Simulation summary

monoclinic Ag₂HgSnS₄ (Pc) by r2SCAN+rVV10 -> formation energy from the elements -0.29 eV per atom
AlB2-type magnesium diboride by r²SCAN -> net magnetization 0.00 μ_B/atom